First-principles data

Formula & Case & Method & Remark & Activation barrier (from the start of the path) [eV] & Transition-state energy (relative to the separated reactants) [eV] \\
\hline
amorphous HfO2 (6.7 OH/nm²) & etch step *Hf + *OH + HF(g) + NH3(g) → *Hf-F + H2O(g) + NH3(g) (HF turning OH into H2O, with NH3 as the proton's relay), in-plane supercell area: 1.19 nm2 & RPBE//r2SCAN+rVV10 & not checked against measurements; a higher saddle may lie on the way; one patch of a glass that a learned potential made; the saddle covers only a later part of the step & 0.00 & -1.00 \\